r²SCAN predicts that BaC2O4 (barium ethanedioate) [P-1] has a minimum C–O interatomic distance of 1.25 Å and a minimum Ba–O interatomic distance of 2.73 Å.
r²SCAN predicts that LiGaGe [P63mc] has an electric field gradient Vzz at Li of 0.03 ×10²¹ V/m², an electric field gradient Vzz at Ga of 1.71 ×10²¹ V/m², a ηQ(Ga) of 0.00, a Ga NQCC (absolute value) of 7.08 MHz, a frequency of the uppermost Ga NQR line of 3.54 MHz and an electric field gradient Vzz at Ge of 2.75 ×10²¹ V/m².